First-principles data

spurrite (Ca5Si2O8(CO3)), Ca-site Li (Li_Ca), site 4e at 0.33 0.01 0.13 by r2SCAN with HSE06 band edges (remark: further charges may be stable) -> PL band width W(300 K) for electron capture by the 0 state 0.78 eV